DFT results

Calculations on a tungsten dopant on a uranium site (W_{U}) in LiCaUF₈ (lithium calcium uranium fluoride) (space group #82) (1 out of 4) with DFT-PBEsol (remark: doubtful) yield a net spin moment of the cell of 4 μB.
Calculations on the $\mathrm{Vac_{As}}^{×}$ defect (site 3 of 3) in Ga$_2$In$_5$P$_4$As$_3$ (space group Cm) (calculated in a cell of 42 atoms) with DFT-PBEsol (remark: doubtful: the moment doesn't fit the electron count, so bands are partly filled on this k-mesh) yield a net spin moment of the cell of 0.750 μB and a largest spin moment on one atom of 0.068 μB.
With DFT-PBEsol, we obtain for the $\mathrm{S_{P}}$ defect (next to 3 Al and 1 Ga) in Al$_2$GaPSb$_2$ (space group P3m1) (1 out of 6) (remark: doubtful) a net spin moment of the cell of 0.375 μB and a largest spin moment on one atom of 0.032 μB.
With optPBE-vdW, we obtain for the $\mathrm{Vac_{Mn}}^{×}$ defect in MnSe$_2$O$_5$ (space group C2/c) (calculated in a cell of 32 atoms) a net spin moment of the cell of 13 μB and a largest spin moment on one atom of 4.448 μB.